{"compound": "Ni(tmeda)(CH3)Cl adsorbed on Al-terminated Ni2Al3(10-11)", "system": "tmeda: tetramethylethylenediamine", "method": "rev-vdW-DF2", "remark": "a bond is so stretched that an adsorbate may be little more than its pieces", "q_Bader(ads) [e]": -2.78, "change in work function due to adsorption of one adsorbate per 1.93 nm² [eV]": -0.73, "largest harmonic frequency of the adsorbed species [1/cm]": 3055}
{"compound": "NO on acac-precovered Ru(0001) (2.5 acac/nm²)", "system": "1.59 nm² cell, acac: acetylacetonate", "method": "rev-vdW-DF2", "q_Bader(ads) [e]": -0.70, "adsorbate-induced work function change [eV]": 0.16, "largest harmonic frequency of the adsorbed species [1/cm]": 1365}
{"compound": "additional F atom adsorbed on the Si-terminated (112) surface of tetragonal WSi₂ carrying 14.5 preadsorbed F per nm²", "system": "1.24 nm² surface supercell", "method": "rev-vdW-DF2", "remark": "the surface itself rearranges; the layer rearranges into a lower form than its reference; may include a further rebuilding of the surface", "q_Bader(ads) [e]": -0.82, "adsorbate-induced work function change [eV]": -0.17, "largest harmonic frequency of the adsorbed species [1/cm]": 695}
{"compound": "NH₂NH_ad on the molybdenum (321) facet already bearing Cp ligands at a surface density of 2.4 nm⁻²", "system": "1.67 nm² surface supercell", "method": "rev-vdW-DF2", "remark": "the layer has a lower arrangement that the search missed", "q_Bader(ads) [e]": -0.47, "adsorbate-induced work function change [eV]": -0.29, "largest harmonic frequency of the adsorbed species [1/cm]": 3387}